Calculated properties

- a-InGaZnO4 (cooling rate 3 K/ps), O atom (bonded to 2 In and 1 Ga; 3.44 Å from the defect) at an O vacancy (charge 0; the missing O was bonded to 1 In and 2 Ga; nearest metals Ga at 1.7 Å, In at 1.9 Å, Ga at 2.4 Å, In at 3.3 Å and Ga at 3.4 Å): HSE06 on r²SCAN geometries (remark: such values missed their lab check; a learned potential made the glass; the sign means little, as η is near 1) quadrupole coupling C_Q of ¹⁷O 4.52 MHz